First-principles data

We ran r²SCAN+rVV10 on KNaAs$_{2}$Te$_{2}$O$_{12}$ (P312) and found that its G is 41 GPa and its E is 104 GPa.
We ran r²SCAN on CaNi$_{2}$As$_{2}$ (I4/mmm) and found that its G is 46 GPa and its E is 117 GPa.
When PdGeSe (F$\bar{4}$3m) is calculated with r²SCAN+rVV10, the G is 18 GPa and the E is 51 GPa.
When NiCoO$_{2}$ (R$\bar{3}$m) is calculated with GGA-PBE, the G is 83 GPa and the E is 220 GPa.
We ran r²SCAN on Gd$_{2}$Pt (Pnma) and found that its G is 20 GPa and its E is 55 GPa.
When Ti$_{2}$BS (P$\bar{3}$m1) is calculated with GGA-PBE, the G is 71 GPa and the E is 182 GPa.
When BiIr2SbS2 (P21) is calculated with r²SCAN+rVV10, the G is 91 GPa and the E is 226 GPa.
When Ti3B2 (P4/mbm) is calculated with r²SCAN, the G is 136 GPa and the E is 325 GPa.
We ran r²SCAN on BaRh$_{3}$In$_{2}$ (P6/mmm) (non-spin-polarized) and found that its G is 48 GPa and its E is 125 GPa.
When Hf$_{4}$H$_{7}$ (P$\bar{4}$2m) (non-spin-polarized) is calculated with r²SCAN, the G is 27 GPa and the E is 77 GPa.
We ran r²SCAN on ThNiAl$_{3}$ (I4mm) and found that its G is 68 GPa and its E is 169 GPa.
We ran r²SCAN on EuOs$_{4}$B$_{4}$ (P4$_{2}$/n) and found that its G is 111 GPa and its E is 292 GPa.